First-principles data

At the rev-vdW-DF2 level, LiGa2Sn (Fm-3m) (remark: without LO-TO splitting) shows a top zone-centre optical mode of 208 cm^-1.
According to PBEsol, trigonal AlGaBAs3 (P3m1) (under biaxial strain of +1% in the (11-20) plane) (remark: without LO-TO splitting) has a top zone-centre optical mode of 615 cm^-1.
According to PBEsol, trigonal HfSiC2 (P3m1) (uniaxial strain ε = +1% along [1-100]) (remark: without LO-TO splitting) has a top zone-centre optical mode of 780 cm^-1.
According to r2SCAN, trigonal SnAgAuIn (P3m1) (remark: without LO-TO splitting) has a top zone-centre optical mode of 162 cm^-1.
At the PET-OMat-S (machine-learned potential) level, tetragonal GaTiY (P4/nmm) (remark: without LO-TO splitting) shows a top zone-centre optical mode of 228 cm^-1.
At the PET-OMAD-S (machine-learned potential) level, tetragonal AlIr2Nb (P4/mmm) (remark: without LO-TO splitting) shows a top zone-centre optical mode of 359 cm^-1.
According to PBEsol, KLaTe2 (R-3m) (remark: without LO-TO splitting) has a top zone-centre optical mode of 146 cm^-1.
According to PET-OMat-S (machine-learned potential), tetragonal MoAg (P4/nmm) (remark: without LO-TO splitting) has a top zone-centre optical mode of 226 cm^-1.